Simulation summary

- SrPH (space group R3m, no. 160): r2SCAN shifted to the HSE06 gap theoretical onset above band gap 0.99 eV, onset of direct absorption at 10 per μm 2.73 eV, direct absorption at 589 nm 0.00 per μm, efficiency of an ideal solar cell 0.5 μm thick by direct absorption 6.3 %